First-principles data

At the LDA level, AgZn₂GaO₄ (space group P2/m) ([001] axis strained uniaxially by +2.4%) shows a harmonic mean of the directional hole effective masses of 0.592 m₀.
At the r2SCAN level, Be2InN2Cl (space group P-6m2) (remark: doubtful) shows a harmonic mean of the directional hole effective masses of 0.874 m₀.
At the PBE level, ordered In₀.₂₅Ga₀.₇₅N (space group Amm2) shows a harmonic mean of the directional hole effective masses of 0.234 m₀.
At the r2SCAN level, Sr₃V₂O₈ (space group R3̄m) ([0001] axis strained uniaxially by -1.2%) (remark: doubtful) shows a harmonic mean of the directional hole effective masses of 2.226 m₀.
At the PBEsol+D3 level, Li6MgF8 (space group Fm-3m) (remark: doubtful) shows a harmonic mean of the directional hole effective masses of 3.422 m₀.
At the PBE level, GaY2BN4 (space group P3m1) shows a harmonic mean of the directional hole effective masses of 1.816 m₀.
At the r2SCAN level, an isolated sheet of PbBi₂Se₄ (+3% in-plane uniaxial strain perpendicular to the shortest lattice vector) shows a harmonic mean of the directional hole effective masses of 0.798 m₀, an E(ε) − E(0) of 5.072 meV/atom and a uniaxial stress (tension positive) of 2.523 N/m.
According to LDA, Sn3GeSi2N8 (space group Pm) (+1.5% biaxial strain in the (100) plane, other dimensions held) (remark: doubtful) has a harmonic mean of the directional hole effective masses of 1.774 m₀.
At the r2SCAN level, rock-salt BaS (+1.5% biaxial (001) strain at constant perpendicular cell length) shows a harmonic mean of the directional hole effective masses of 0.614 m₀.
According to RPBE, hexagonal InGaO₃ has a harmonic mean of the directional hole effective masses of 1.573 m₀.
According to PBEsol, Mg₂MnSe₃ (space group C2/m) (under biaxial strain of -1% in the (100) plane) has a harmonic mean of the directional hole effective masses of 0.495 m₀, a highest spin moment of any atom of 4.192 μB, an E(ε) − E(0) of 1.752 meV/atom and an average in-plane stress (tensile positive) of -1.402 GPa.
According to PBEsol, ordered Zr₀.₇₅Hf₀.₂₅O₂ (space group Pmm2) (remark: doubtful) has a harmonic mean of the directional hole effective masses of 1.731 m₀.
At the PBEsol+D3 level, K₂CaC₂O₆ (space group R3̄m) (+4.5% strain along the [11̄00] axis, no transverse cell relaxation) shows a harmonic mean of the directional hole effective masses of 2.333 m₀, an E(ε) − E(0) of 9.690 meV/atom and a uniaxial stress σ (positive in tension) of 4.927 GPa.
At the PBEsol level, glaserite-type K₁.₅Na₀.₅SeO₄ (space group P3̄m1) (+3% strain along the [11̄00] axis, no transverse cell relaxation) (remark: doubtful) shows a harmonic mean of the directional hole effective masses of 5.021 m₀.
At the BLYP+U level, ordered SrHf₀.₅Ti₀.₅O₃ (space group Amm2) (under biaxial strain of +1.5% in the (001) plane) (remark: doubtful) shows a harmonic mean of the directional hole effective masses of 1.581 m₀.
At the r2SCAN level, ordered Hf₀.₅Ti₀.₅O₂ (space group P4̄2₁m) (+1% strain along the [100] axis, no transverse cell relaxation) shows a harmonic mean of the directional hole effective masses of 2.530 m₀.
At the PBE level, Ca₃Zn₂CdS₃Se₃ (space group P31m) (remark: doubtful) shows a harmonic mean of the directional hole effective masses of 0.354 m₀.
At the LDA level, 10H-ZnS ([112̄0] axis strained uniaxially by -1.5%) shows a harmonic mean of the directional hole effective masses of 0.389 m₀. When unstrained ZnS (phase not stated) is measured, the hole mass is 0.58 m_e (300 K, zincblende and wurtzite not distinguished).
At the PBE level, ordered Sc₀.₈₇₅In₀.₁₂₅N (space group C2/m) ([010] axis strained uniaxially by +0.75%) shows a harmonic mean of the directional hole effective masses of 0.376 m₀, an E(ε) − E(0) of 0.563 meV/atom and a uniaxial stress σ (positive in tension) of 2.181 GPa.
According to r2SCAN+D3(BJ), 2H delafossite CuGaO₂ (remark: doubtful) has a harmonic mean of the directional hole effective masses of 3.616 m₀.
According to PBEsol, vacancy-ordered double perovskite Rb₂SnCl₆ (remark: doubtful) has a harmonic mean of the directional hole effective masses of 1.446 m₀.
At the GLLB-SC level, Zn4SSe2Te (space group Pmm2) (+2% uniaxial strain along [100]) shows a harmonic mean of the directional hole effective masses of 0.295 m₀.
According to WC, Cu₃TeS₃Cl (space group R3m) (under biaxial strain of +1% in the (0001) plane) (remark: doubtful) has a harmonic mean of the directional hole effective masses of 0.830 m₀.
According to LDA, Cs₄TiSnCl₁₂ (space group P4/mmm) (P = 1 GPa) (remark: doubtful) has a harmonic mean of the directional hole effective masses of 1.336 m₀.
According to PBEsol, rhombohedral double perovskite Ba₂BiTaO₆ (remark: doubtful) has a harmonic mean of the directional hole effective masses of 0.411 m₀.
At the PBE level, monoclinic HfO2 (space group P21/c) (+5.4% shear strain between [001] and [010]) (remark: doubtful) shows a harmonic mean of the directional hole effective masses of 2.598 m₀.
At the PBE+D3(BJ) level, Al4Te2SeS (space group P3) shows a harmonic mean of the directional hole effective masses of 0.335 m₀ and an energy per atom referenced to the P3m1 atomic arrangement of -3.885 meV/atom.
At the LDA level, BaSnS₂ (space group P2₁/c) shows a harmonic mean of the directional hole effective masses of 0.397 m₀.
At the rSCAN level, LiCuBr₂ (space group P4/mmm) shows a harmonic mean of the directional hole effective masses of 0.754 m₀.
According to PBE+D3(BJ), PbMg₂I₆ (space group R3m) ([0001] axis strained uniaxially by -1.6%) has a harmonic mean of the directional hole effective masses of 1.180 m₀, an E(ε) − E(0) of 0.608 meV/atom and a uniaxial stress σ (positive in tension) of -0.339 GPa.
At the PBE level, YLuSi₂O₇ (space group C2) shows a harmonic mean of the directional hole effective masses of 2.646 m₀.
According to LDA, Pb3HgS4 (space group R-3m) has a harmonic mean of the directional hole effective masses of 0.339 m₀.